First-principles data

Crystal  Space group  Method  Result
Fe2OsCl8  P-1, no. 2  r2SCAN+U+rVV10  effective mass of holes at 3° to the b-axis 3.9 m₀; hole band mass in a direction inclined at 4° to [100] 12 m₀
HgCrF6  P-1, no. 2  r2SCAN+U  effective hole mass 18° away from the [011] direction 2.3 m₀; effective hole mass 21° away from the [1−11] direction 4.2 m₀; hole effective mass at 7° from the a* axis 9.0 m₀
NaCu2(SeO4)2(OH)2  C2/m  DFT (r2SCAN)  hole effective mass at 8° from the a* axis 2.5 m₀; m_h* (∥ b) 2.7 m₀; effective mass of holes at 8° to the c-axis 7.4 m₀
RbFeIO6  P312, no. 149  DFT (r2SCAN)  ab-plane hole mass 3.1 m₀
AuPuF6  P-1, no. 2  DFT (r2SCAN)  effective hole mass 29° away from the [101] direction 6.5 m₀; effective hole mass 14° away from the [10−1] direction 8.8 m₀; effective mass of holes at 6° to the b-axis 19 m₀
Ba6P3Cl2  C2/m, no. 12  r2SCAN+rVV10  effective mass of holes in the a direction 2.9 m₀; m_h* (∥ b) 3.3 m₀